DFT results

Mg2Y3Sc intermetallic (P4/mmm)
functional: optB88-vdW
remark: doubtful: it includes the strain energy of another functional's geometry
formation energy: -0.03 eV per atom

TiRuAl6 intermetallic (P4/mmm)
functional: rSCAN
remark: doubtful: it includes the strain energy of another functional's geometry
formation energy: -0.41 eV per atom

Mg2BC2 (I4/mmm)
functional: DFT (r2SCAN)
formation energy: 0.03 eV per atom

In7P2Sb5 (R3m)
functional: DFT (PBEsol)
formation energy: -0.06 eV per atom

CdSiF6 (R-3)
functional: hybrid DFT (HSE06)
formation energy: -2.97 eV per atom

ordered GeS0.5Se0.5 (I41/amd)
functional: BEEF-vdW
formation energy: -0.22 eV per atom

NaPbIrH6 (sodium lead iridium hydride) (P3m1)
functional: DFT (r2SCAN)
formation energy: -0.17 eV per atom

ordered Ba2As0.5P0.5 (P4/mmm)
functional: DFT (r2SCAN)
formation energy: -1.07 eV per atom

ordered Ti0.75Hf0.25 (Amm2)
functional: WC
remark: doubtful: it includes the strain energy of another functional's geometry
formation energy: 0.05 eV per atom

Nb2TaCN2 (Cm)
functional: r²SCAN-L
remark: doubtful: it includes the strain energy of another functional's geometry
formation energy: -0.98 eV per atom

Zr3C2 (zirconium carbide) (P-3m1)
functional: r²SCAN+SOC
formation energy: -0.90 eV per atom

TaMoW2 intermetallic (Fm-3m)
functional: DFT (PBEsol)
formation energy: -0.07 eV per atom